Simulation summary

manganese selenate (Cmcm), alternating spin-up and spin-down (001) planes by DFT-HSE06 (remark: doubtful: the step to a band edge, which was taken from another method's bands, may not hold here) -> calculated electronic band gap 3.42 eV
ordered Ge0.25Si0.75O2 (P3) by DFT-PBEsol -> calculated electronic band gap 4.69 eV
ordered Sr0.5Ca0.5Hf0.5Ti0.5O3 (F-43m) by WC -> calculated electronic band gap 2.42 eV
AuGa3 (Fm-3m) by DFT-PBE -> calculated electronic band gap 0.00 eV
wurtzite MgTe (P63mc), +1.2% biaxial strain in the (0001) plane by PBE0@PBE -> calculated electronic band gap 3.81 eV [experiment: unstrained MgTe (β, wurtzite, P63mc): band gap 3.49 eV (direct)]
MnPdNi6 (P4/mmm) by DFT-r2SCAN -> calculated electronic band gap 0.00 eV
RbZrFeAs2 (I-4m2), alternating spin-up and spin-down (101) planes by DFT (LDA) -> calculated electronic band gap 0.00 eV
HfTi2Se6, sheet, on the lattice of HfZr2Se6 by DFT-HSE06 -> calculated electronic band gap 0.97 eV
ordered Ge0.25Si0.75 (P3m1), uniaxial [0001] strain of -0.8% by GW (G0W0@PBE) -> calculated electronic band gap 0.84 eV
ScInO3 (P6_3/mmc) by DFT-HSE06 -> calculated electronic band gap 3.55 eV
GeBi2Te4, freestanding sheet, isotropic in-plane strain of +1.5% by DFT-HSE06 -> calculated electronic band gap 0.50 eV
AlIn2Ga3As6 (P31m), [11-20], [0001] shear strain component = +1.5% by DFT-HSE06 (remark: doubtful: the step to a band edge, which was taken from another method's bands, may not hold here) -> calculated electronic band gap 0.90 eV